First-principles data

| crystal | space group | theory | bulk elastic modulus [GPa] |
|---|---|---|---|
| CsGe₄Nb₁₆Te₁₆ | P4/m, tetragonal | GGA-PBEsol | 23 |
| Sn₅Nb₃Cs | P6/mmm, hexagonal | r2SCAN+rVV10 | 84 |
| Al₃Co₄Fe | P4/mmm, tetragonal | r²SCAN | 183 |
| NaHoSe2 | R-3m | r2SCAN+rVV10 | 45 |
| InAuS₂ | R3̄m, rhombohedral | r²SCAN | 69 |
| Zn₃Zr₂Li | R3̄m, rhombohedral | r²SCAN | 92 |
| TiGaScZnO₆ | P1̄, triclinic | r²SCAN | 152 |
| GdLi₃I₆ | C2/m, monoclinic | r²SCAN | 13 |
| Y₂BaTe₄ | Pnma, orthorhombic | r2SCAN+rVV10 | 44 |
| Zr₅Ge₄ | Pnma, orthorhombic | r²SCAN | 129 |
| Ag₃Sr₄As₄ | P6₃/mmc, hexagonal | r²SCAN | 50 |
| BiPd₂ | I4/mmm, tetragonal | r²SCAN | 123 |
| WSc₆C₆ | R3̄, rhombohedral | r²SCAN | 153 |
| Ni₂O₃ | C2/m, monoclinic | r2SCAN+U | 120 |
| MoTaO₄ | Cmmm, orthorhombic | r2SCAN+U | 228 |
| CuPt₄W₂ | I4/mmm, tetragonal | r²SCAN | 263 |
| MoW₃Se₂S₆ | P6₃/mmc, hexagonal | r2SCAN+rVV10 | 57 |
| MgLaSiO₄F | C2/c, monoclinic | r2SCAN+rVV10 | 130 |
| Sn2Se3 | C2/m | r2SCAN+rVV10 | 26 |
| Co28Al | I-43m | r²SCAN | 216 |
| HfNiLi₄O₆ | C2, monoclinic | r²SCAN | 123 |
| NbTi₃C₂N₂ | R3̄m, rhombohedral | r²SCAN | 289 |
| Sn₇Mn₆Sc | R3m, rhombohedral | r²SCAN | 57 |
| Cd4Ta3SbO14 | R-3m | r²SCAN | 176 |